Calculated properties

Ag2Mg3Y (P6/mmm, hexagonal) by r²SCAN → lightness (L*) 81, CIE a* -1, CIELAB b* 0.00, CIE 1976 a,b chroma 1
Cr3VTa2 (R-3m, rhombohedral) by r²SCAN → lightness (L*) 84, CIE a* -2, CIELAB b* 0.00, CIE 1976 a,b chroma 2
BiPtPd6 (P4/mmm, tetragonal) by r²SCAN → lightness (L*) 82, CIE a* 1, CIELAB b* 2, CIE 1976 a,b chroma 2
AlSc2Y (Immm, orthorhombic) by r²SCAN → lightness (L*) 78, CIE a* 1, CIELAB b* 2, CIE 1976 a,b chroma 2